We ran rev-vdW-DF2 on the reaction C2H2* → CHC* + H* on Co(0001) and found that its TS C···H distance (bond cleavage) is 1.68 Å, its ν‡ (magnitude of the imaginary frequency, fixed slab) is 819 cm⁻¹, its transition-state net Bader charge of the adsorbate is -0.79 e and its zero-point energy correction to the forward activation energy is -0.15 eV.